| Compound | Symmetry | Case | Method | Work function φ [eV] |
|---|---|---|---|---|
| D022-Ga₃Ti (100) | I4/mmm, #139 | 7.6 Å film | SCAN | 4.53 |